Q: What does RPBE on r²SCAN geometries give for amorphous TiB₂ with one Ti atom replaced by Re (sample mean, one value per site) (remark: not checked against measurements; a learned potential made the glass; sites were chosen for an easy hop of the host's atom)?
A: The migration barrier into a neighboring Ti vacancy is 2.25 eV.

Q: What does PBEsol on r²SCAN geometries give for amorphous Ti₄₇N₃₃O₂₀ with one Ti atom replaced by Be (sample mean, one value per site) (remark: not checked against measurements; a learned potential made the glass; only 2 sites gave a value; sites were chosen for an easy hop of the host's atom)?
A: The migration barrier into a neighboring Ti vacancy is 0.44 eV.